Simulation summary

hexagonal MoC (#187), Pd_i diffusion by RPBE on r2SCAN geometries (remark: not checked against measurements) → migration barrier within the (001) plane 1.60 eV, migration barrier in all three dimensions 2.97 eV, transition-state solution energy of Pd, highest saddle, vs. elemental bulk Pd 10.85 eV, energy of the true interstitial relative to the lowest-energy configuration, in which it occupies a host site 0.97 eV, Em for the direct interstitial mechanism, solute never residing on a host site 2.41 eV
zero-bias junction of w-Al0.67Sc0.33N(0001) with Ti-terminated TiN(111) on both sides, 8 cation planes thick, ordered alloy with zigzag chains of the rarer cation, rock-salt TiN strained to fit the film, single domain, with 1/3 F added for each outermost cation at its top interface, polarized away from the top interface by r2SCAN+rVV10 (remark: not checked against measurements; the electrode is strained by up to 5.6%; an interface reacted; a band edge is near the Fermi level in r2SCAN+rVV10, so carriers may spill into the film) → n-type Schottky barrier shift at the top interface with respect to the stoichiometric case -0.44 eV
Ge•(Si₂Ge) dangling bond near the relaxed Si0.5Ge0.5(001)/SiO2 boundary, 0.5 Å into the Si0.5Ge0.5 from interface 2, total charge +1, reaction: Ge-H + H in a bond of the channel → bare Ge + H2 by r²SCAN (remark: one path at one site in one model; the same calculation in HSE06 missed its lab check) → transition-state energy relative to an isolated neutral dangling bond, gas-phase H2 and a hole at the valence-band maximum of Si0.5Ge0.5 1.24 eV, energy of the final state with respect to the bare neutral dangling bond, a free H2 molecule and a hole at the Si0.5Ge0.5 valence band maximum 0.67 eV
silanol-terminated SiO2 (α-cristobalite, (101) face) with 4.9 single ≡Si–OH sites per nm², C atom (in C7H9MgO3; bonded to H, O and 2 C) of the adsorbed product of the step O-Mg(EtCp)* + O3 → O-Mg(EtCpO3)* (earlier: Mg(EtCp)2 binds at O-H and loses EtCp as EtCpH), coverage 0.61 per nm² by r2SCAN on r2SCAN+rVV10 geometries (remark: the product may have lower forms) → Bader atomic charge q(C) in the electronic ground state 0.43 e, C Bader charge (core-hole state, incl. hole charge) -0.57 e, adsorbate Bader electron gain in the core-hole state (overstates charge transfer) 0.07
α-TeO2, silver at an interstitial site by r²SCAN → r_min(Ag–O), charge state q = +3 1.98 angstrom, r_min(Ag–O), charge state q = +2 2.07 angstrom, r_min(Ag–O), charge state q = +1 2.26 angstrom, r_min(Ag–O), charge state q = -1 2.21 angstrom
Ca-doped polar orthorhombic HfO2 (Pca2₁) with Ca on 6.25% of cation sites and charge-compensating vacancies on 3.12% of O sites, clamped to the polar phase's (001) plane at 0% biaxial strain, in its own lowest orientation, one quasi-random Hf30Ca2O62 cell by r²SCAN (remark: not checked against measurements) → theoretical electronic band gap (counting any defect levels) 4.09 eV
(10-10)-oriented AlN surface, otherwise free of adsorbates, reaction AlCl3(g) + NH2* → NH(AlCl2)* + HCl(g) (exchange with a surface group; the two bonds swap partners) at a surface Al atom, a neighbouring N bears H, 1.23 nm² cell by rev-vdW-DF2//r2SCAN+rVV10 (remark: not checked against measurements) → E_ads before reaction (negative = bound) -3.05 eV, reaction energy from separated reactants to separated products -1.68 eV
hexagonal Co (#194), [0001]-oriented step edge on the (10-10) face, unreconstructed, terrace ending in a close pair of planes, one layer high, from the vicinal (2-1-10) surface with terraces 3.7 Å wide, second lowest-energy edge termination in PBEsol, whose least coordinated atom is Co with 5 neighbours by PBEsol (remark: the same calculation in r2SCAN+rVV10 missed its lab check) → step energy per repeat unit along the edge 1109 meV, step formation energy β per unit length 279.9 meV/Å